Formula  Space group  Method  Result  observed
chalcopyrite ZnGeP₂  No. 122  LDA  lattice constant a 5.375 Å; lattice constant c 10.64 Å; density 4.322 g/cm³; mean distance to the nearest neighbour 2.318 Å; mean distance from Ge to its 4 nearest neighbours 2.322 Å  a = 5.465 Å, density = 4.17 g/cm³ (chalcopyrite)
WNi  No. 123  r²SCAN  lattice constant a 2.654 Å; lattice constant c 3.729 Å; density 15.34 g/cm³; mean distance to the nearest neighbour 2.645 Å; shortest distance between two atoms 2.645 Å  -